1. polar orthorhombic (Pca21) Hf₀.₇₅Zr₀.₂₅O₂ with Ba on 6.25% of the cation sites and compensating vacancies on 3.12% of the O sites, fully relaxed, single Hf₂₃Zr₇Ba₂O₆₂ SQS: r2SCAN+rVV10 average dynamical charge of Ba, Born (transverse) 2.85 e, average dynamical charge of Hf, Born (transverse) 5.19 e, average dynamical charge of Zr, Born (transverse) 5.23 e, average dynamical charge of O, Born (transverse) -2.61 e